Computed values

ωB97M-V//r²SCAN+rVV10 run on a-Si3N4 with 4.3 NH2/nm² and 4.3 NH/nm², reaction N-H* + SiCl4 → N-SiCl3* + HCl, A = 1.16 nm² per cell (remark: not checked against measurements; its edge-sharing tetrahedra may be unusually reactive; one patch of a glass that a learned potential made; the slab has a lower form) finished: E(separated products) − E(separated reactants) = -0.64 eV
a collision-limit estimate on ωB97M-V//PBE0-D3(BJ) run on gas-phase reaction Mo(acac)3 → Mo(acac)2 + acac, acac: acetylacetonato (remark: not checked against measurements) finished: log10 of an upper bound on the high-pressure rate constant in s⁻¹ at 200 °C = -22.5, log10 of an upper bound on the high-pressure rate constant in s⁻¹ at 300 °C = -14.8, log10 of an upper bound on the high-pressure rate constant in s⁻¹ at 400 °C = -9.4